Calculated properties

rev-vdW-DF2 run on the reaction BO* → B* + O* on Al-terminated Al3Ti(110) finished: B-O bond length in the transition state (breaking bond) = 1.98 Å, magnitude of the TS imaginary frequency with the slab atoms held fixed = 302 1/cm, total net Bader charge of the adsorbed species in the TS geometry = -3.04 e, ZPVE correction to the forward barrier height = -0.05 eV
rev-vdW-DF2 run on the reaction BHOC(CF3)(CHC(CF3)(O))* → hfac* + BH* on Ir(211), hfac: hexafluoroacetylacetonate finished: B-O bond length in the transition state (breaking bond) = 1.92 Å, magnitude of the TS imaginary frequency with the slab atoms held fixed = 300 1/cm, total net Bader charge of the adsorbed species in the TS geometry = -0.40 e, ZPVE correction to the forward barrier height = -0.06 eV